Calculations on the hexagonal MoP (0001)/tetragonal BaSrTi2O6 (100) [perovskite (110)] interface with r²SCAN+rVV10 yield a shortest distance across of 1.96 Å and an interface dipole of 0.46 eV.